Pd12InSb3 (P4/mmm) by r2SCAN meta-GGA => density of states within about 0.4 eV of the Fermi level 0.437 states/eV per atom
LaPt4Pd (P6/mmm) by DFT (PBEsol) => density of states within about 0.4 eV of the Fermi level 0.671 states/eV per atom, shear modulus (Hill average) 81.29 GPa, Young's modulus (Hill average) 214.0 GPa, elastic constant C11 293.3 GPa, elastic constant C12 144.0 GPa, elastic constant C13 129.8 GPa
titanium tantalum nitride (Ti3TaN) (#221) by optB86b-vdW => density of states within about 0.4 eV of the Fermi level 0.684 states/eV per atom
intermetallic Pd2ZnIn (#123), neutral V_Zn center, periodic cell with 32 atoms by HSE06 hybrid DFT => density of states within about 0.4 eV of the Fermi level 0.310 states/eV per atom
alpha-MoB2, Gd_Mo center, 1 out of 8 by DFT (PBEsol) => density of states within about 0.4 eV of the Fermi level 0.437 states/eV per atom, spin polarisation near the Fermi level -1.48 %, net spin moment of the cell 6.272 μB, largest spin moment on one atom 6.635 μB
Zr5Pb3Se (P63/mcm) by DFT (PBEsol) => density of states within about 0.4 eV of the Fermi level 0.520 states/eV per atom
magnesium titanium carbide (MgTi2C) (#166), neutral Mg_Ti center, periodic cell with 28 atoms by HSE06 hybrid DFT => density of states within about 0.4 eV of the Fermi level 0.375 states/eV per atom
intermetallic SrAuAg (#62) by r2SCAN meta-GGA (remark: doubtful) => density of states within about 0.4 eV of the Fermi level 0.354 states/eV per atom
intermetallic MgY4Zn2Al (#166), La_Y center (14-fold site), 1 out of 16 by r2SCAN meta-GGA => density of states within about 0.4 eV of the Fermi level 0.778 states/eV per atom
zirconium iridium nitride (Zr3IrN) (#63) by r²SCAN+SOC => density of states within about 0.4 eV of the Fermi level 0.538 states/eV per atom
indium gallium silicide (In8GaSi) (#1) by HSE06 hybrid DFT => density of states within about 0.4 eV of the Fermi level 0.397 states/eV per atom
Fe2ZnAl (P4/mmm) by r²SCAN+rVV10 => density of states within about 0.4 eV of the Fermi level 0.545 states/eV per atom, spin polarisation near the Fermi level -38.01 %, largest spin moment on one atom 2.611 μB